bond scission of adsorbed BHCl2 that gives BCl2* and H* on molybdenum (321) by harmonic transition-state theory on RPBE//rev-vdW-DF2 (remark: a reactant or product has no intact minimum) → log10 of the forward rate constant in s⁻¹ (200 °C) 10.4, log10 of the forward rate constant in s⁻¹ (300 °C) 11.0, log10 of the forward rate constant in s⁻¹ (400 °C) 11.4, log10 of the reaction probability per collision from the gas (300 °C) 0.0